When the (103) face of AlFe4Ti2Sb in P4/mmm (spin-paired calculation) is calculated with r2SCAN meta-GGA, the surface energy γ is 2.92 J/m².